{"compound": "Ti3VS6Se2", "space_group": "P3m1", "method": "rVV10", "mean atomic volume [A^3/atom]": 20.0}
{"compound": "BeZn3SeTe3", "space_group": "Amm2", "method": "MACE-MPA-0+D3(BJ) (machine-learned potential)", "B0 [GPa]": 58}
{"compound": "GdH3", "space_group": "P63/mmc", "system": "-1% biaxial strain in the (0001) plane", "method": "r2SCAN", "magnetic moment per atom [Bohr magnetons per atom]": 1.75}
{"compound": "TaW2Ti4Nb2", "space_group": "C2/m", "method": "r2SCAN", "formation energy [eV per atom]": 0.02}